Simulation summary

cubic pyrochlore Ca2Nb2O7
functional: r²SCAN
volumetric mass density: 4.42 g/cc
energy relative to competing phases: 39 meV atom⁻¹
atomisation energy per atom: 6.52 eV atom⁻¹
experiment: Ca2Nb2O7 (phase not stated): density = 4.496 g/cm³ (from XRD lattice parameters)

Na2PdO3 [C2/m]
functional: r²SCAN
volumetric mass density: 5.03 g/cc
energy relative to competing phases: -119 meV atom⁻¹
atomisation energy per atom: 3.71 eV atom⁻¹
experiment: Na2PdO3 (hexagonal, α-NaFeO2 type, R-3m): density = 4.92 g/cm³ (X-ray density, X-ray diffraction)